First-principles data

PbSeO4 (P21/c), (001) surface, 10.5 Å film | DFT (PBEsol) | surface energy per unit area: 0.2 J/m²
tetragonal SnPtO4 (I41md), (110)-oriented surface, 6.9 Å film | DFT (r2SCAN) | surface energy per unit area: 1.8 J/m²
orthorhombic RhCoCuAl3 (Amm2), (010)-oriented surface, 6.2 Å film | MS-B86bl (remark: doubtful: it includes the strain energy of another functional's geometry) | surface energy per unit area: 1.7 J/m²
trigonal In2Al2P3As (P3m1), (11-20)-oriented surface, 10.1 Å film | DFT (LDA) (remark: doubtful: it includes the strain energy of another functional's geometry) | surface energy per unit area: 0.8 J/m²
orthorhombic MnGaB (Cmmm), (110)-oriented surface, 11.1 Å film | hybrid DFT (HSE06) (remark: doubtful: it includes the strain energy of another functional's geometry) | surface energy per unit area: 0.1 J/m²
tetragonal Ti4RhAg (P4/mmm), (110)-oriented surface, 4.2 Å film | DFT (r2SCAN) | surface energy per unit area: 2.0 J/m²
W2P3 (C2/m), (100) surface, 10.4 Å film | hybrid DFT (HSE06) (remark: doubtful: it includes the strain energy of another functional's geometry) | surface energy per unit area: 1.2 J/m²
tetragonal BaMnP (P4/nmm), (100)-oriented surface, 9.4 Å film | MS1 (remark: doubtful: it includes the strain energy of another functional's geometry) | surface energy per unit area: 0.8 J/m²
hexagonal Mg3Y3IrPt2 (P-62m), (10-10)-oriented surface, 12.6 Å film | DFT (LDA) (remark: doubtful: it includes the strain energy of another functional's geometry) | surface energy per unit area: 1.5 J/m²
Ga2AlP3 (Cc), (010) surface, 11.6 Å film | PET-MAD-S 1.6 (machine-learned potential) | surface energy per unit area: 1.0 J/m²
tetragonal VHfTaC3 (I4mm), (110)-oriented surface, 6.6 Å film | SOGGA (remark: doubtful: it includes the strain energy of another functional's geometry) | surface energy per unit area: 1.6 J/m²
orthorhombic KP (potassium monophosphide) (P212121), (100)-oriented surface, 6.0 Å film | DFT (PBEsol) | surface energy per unit area: 0.3 J/m²
tetragonal Ti4Fe5Al (P4/mmm), (110)-oriented surface, 4.1 Å film | DFT (PBEsol) (remark: doubtful) | surface energy per unit area: 2.6 J/m²
monoclinic Ta2WMo8 (C2/m), (001)-oriented surface, 13.6 Å film | DFT (r2SCAN) | surface energy per unit area: 3.5 J/m²
hexagonal CdO (cadmium oxide) (P63/m), (0001)-oriented surface, 3.7 Å film | PET-OMat-S (machine-learned potential) | surface energy per unit area: 0.5 J/m² [lab value: CdO (Fm-3m): mean surface energy 0.5 J/m² (rough surface enthalpy from heat of dissolution of powder, heat of solution calorimetry)]
tetragonal Zr2Ta3C5 (I4/mmm), (001)-oriented surface, 11.3 Å film | optB86b-vdW (remark: doubtful: it includes the strain energy of another functional's geometry) | surface energy per unit area: 1.9 J/m²
orthorhombic MoRh2 (Pnma), (001)-oriented surface, 16.4 Å film | r²SCAN+SOC (remark: doubtful: it includes the strain energy of another functional's geometry) | surface energy per unit area: 3.0 J/m²
B19 WIr (Pmma), (110)-oriented surface, 3.5 Å film | DFT (PBEsol) | surface energy per unit area: 3.5 J/m²
tetragonal Ti3W2Zn (P4/mmm), (110)-oriented surface, 6.7 Å film | HSEsol (remark: doubtful: it includes the strain energy of another functional's geometry) | surface energy per unit area: 2.6 J/m²
orthorhombic Cd2ZnS2Te (Imm2), (100)-oriented surface, 8.3 Å film | DFT (LDA) (remark: doubtful: it includes the strain energy of another functional's geometry) | surface energy per unit area: 0.5 J/m²
orthorhombic IrIn3 (Pnma), (110)-oriented surface, 13.9 Å film | r²SCAN+SOC (remark: doubtful: it includes the strain energy of another functional's geometry) | surface energy per unit area: 0.9 J/m²
tetragonal ZrTiO4 (zirconium titanate) (P-421m), (100)-oriented surface, 7.1 Å film | hybrid DFT (HSE06) (remark: doubtful: it includes the strain energy of another functional's geometry) | surface energy per unit area: 1.0 J/m²
trigonal Ca2Ni3CuSi2 (P3m1), (11-20)-oriented surface, 6.0 Å film | PET-OMat-S (machine-learned potential) | surface energy per unit area: 1.3 J/m²
hexagonal ZrNi2Si (P63/mmc), (10-10)-oriented surface, 3.4 Å film | hybrid DFT (HSE06) (remark: doubtful: it includes the strain energy of another functional's geometry) | surface energy per unit area: 2.7 J/m²
tetragonal LaSc5Zn4 (P4/mmm), (101)-oriented surface, 13.1 Å film | DFT (PBEsol) | surface energy per unit area: 1.5 J/m²
tetragonal NaGaO2 (sodium gallate) (I-42d), (110)-oriented surface, 5.5 Å film | DFT (r2SCAN) | surface energy per unit area: 1.3 J/m²
β-Mn-type Mo3Al2C, (001)-oriented surface, 3.4 Å film | DFT (PBEsol) | surface energy per unit area: 2.7 J/m²
tetragonal ZrCuSiP (P4/nmm), (100)-oriented surface, 5.3 Å film | DFT (LDA) (remark: doubtful: it includes the strain energy of another functional's geometry) | surface energy per unit area: 2.3 J/m²
hexagonal Y2IrGa3 (P63/mmc), (10-10)-oriented surface, 9.4 Å film | DFT (r2SCAN) | surface energy per unit area: 1.2 J/m²
tetragonal Ti2NiAu (P4mm), (110)-oriented surface, 11.1 Å film | hybrid DFT (HSE06) (remark: doubtful: it includes the strain energy of another functional's geometry) | surface energy per unit area: 1.7 J/m²
tetragonal Pt4Pd4Bi (I4/mmm), (100)-oriented surface, 12.7 Å film | r²SCAN+SOC (remark: doubtful: it includes the strain energy of another functional's geometry) | surface energy per unit area: 1.7 J/m²
Y2Pt6Al (C2/m), (001) surface, 6.0 Å film | PET-MAD-S 1.6 (machine-learned potential) | surface energy per unit area: 1.0 J/m²